Task: estimate the DFT-PBEsol result for Ta2Mo4RuIr (space group Pmmm).
Answer: shear sound speed (polycrystalline) 2.884 km/s and ΘD (elastic) 385.1 K